Computed values

formula  symmetry  system  functional  remark  formation enthalpy [eV]
hexagonal As2 Sc3 Te1  P6_3/mmc  neutral Te(Sc) defect (next to 3 As and 3 Te), 48-atom cell, μ_i = μ_i(pure element)  r2SCAN+D3(BJ)+SOC  doubtful: it includes the strain energy of another functional's geometry  5.11